DFT results

HISS gives Cu2La2I (space group P-6m2) a computed bandgap of 0.00 eV. M08-SO predicts that Zn5S2Se2Te (space group Imm2) has a computed bandgap of 3.64 eV. r2SCAN predicts that HfZrSnC (space group P63mc) has a computed bandgap of 0.00 eV. r2SCAN predicts that TlAg2CsCl4 (space group P2/m) has a computed bandgap of 2.70 eV. HSE03 predicts that InMg3Ni2Rh2 (space group Fmmm) (under biaxial strain of -1.5% in the (100) plane) has a computed bandgap of 0.00 eV. WC predicts that Al2Mo (space group P2/m) has a computed bandgap of 0.00 eV. When Al2Mo (phase not stated) is measured, the band gap is 0 eV (metallic, no gap). r2SCAN gives Al2GaInP4 (space group P-42m) (+2.4% axial strain along [001] at fixed cross-section) a computed bandgap of 1.73 eV. HSE06 predicts that ordered Mg0.8Zn0.2S (space group I4/m) has a computed bandgap of 2.90 eV. DSH predicts that Sr2BaO3 (space group P-3m1) has a computed bandgap of 5.62 eV. DD-r²SCANH gives Li4HF3 (space group Pm-3m) (+2.25% shear strain between [110] and [001]) a computed bandgap of 11.49 eV. r2SCAN predicts that Ca2AuN (space group R3m) has a computed bandgap of 0.90 eV. HISS+SOC predicts that Ti2P2TeSe (space group Imm2) has a computed bandgap of 0.00 eV.